Calculated properties

Zn randomly substituted for Al in Al (aluminium) (space group Fm-3m) (12.0 per 100 lattice sites) was studied in LDA on PBEsol geometries, where its DOS at E<sub>F</sub> equals 0.37 states/(eV atom).
Within r2SCAN on PBEsol geometries, randomly placed Mo atoms on Cu sites in Cu (space group Fm-3m) (5.8 per 100 lattice sites, begun with parallel moments) (remark: this functional tends to overestimate metals' moments; relaxed without spin) is found to have a DOS at E<sub>F</sub> of 0.39 states/(eV atom).
Within PBEsol + non-self-consistent spin-orbit coupling on rescaled r2SCAN geometries, a freestanding 1.68-nm-thick (100)-oriented thin film of PdSi (palladium monosilicide) (space group Pnma) (24 atomic layers, both faces Si-terminated and cut 0.97 Å above the next Pd layer) is found to have a DOS at E<sub>F</sub> of 0.415 states/(eV atom).
An unsupported Ø 0.94 nm nanowire with [110] axial orientation, made of Al<sub>3</sub>Ti (titanium trialuminide) (space group I4/mmm) (D022 structure, 24 atoms per repeat, as Al18Ti6) was studied in PBEsol on rescaled r2SCAN geometries, where its DOS at E<sub>F</sub> equals 0.809 states/(eV atom).